KCoO2 [R-3c] | r²SCAN+U (remark: the magnetic order is undecided) | magnetization M 0.3 μB per atom
Zr5CSb3 [P6_3/mcm] | r²SCAN | E_form -0.9 eV atom⁻¹
tetragonal WO3 [P4/ncc] | PBE | E_form -2.2 eV atom⁻¹; vs lab value: WO3 (monoclinic, P21/c): formation enthalpy -842.7 kJ/mol (298 K)
Fr4RbAu5 [P4/m] | HSEsol | E_form -0.1 eV atom⁻¹
Li2AgB2 [R-3m] | r²SCAN | cell volume per atom 12 Å³/atom
As2S3 [Cc] | vdW-DF-cx | E_form -0.1 eV atom⁻¹; vs lab value: As2S3 (α, orpiment, P21/c): formation enthalpy -85.8 kJ/mol (298.15 K)
Li3Ba2As4 [Ibam] | r²SCAN+rVV10 | E_form -1.0 eV atom⁻¹
KAcPoTe [P-6m2] | PBEsol, quasi-harmonic to first order | direction-averaged linear CTE at 300 K from PBEsol 19.4 ppm/°C | mode-averaged Grüneisen parameter at 300 K calculated with the PBEsol functional 1.35